La<sub>2</sub>SnO<sub>5</sub> (No. 62) by r2SCAN meta-GGA => enthalpy of formation -3.03 eV atom⁻¹
Hf<sub>4</sub>ZrC<sub>4</sub>(001) surface (No. 87) by r2SCAN meta-GGA => E<sub>ads</sub>(F) from r2SCAN -2.51 eV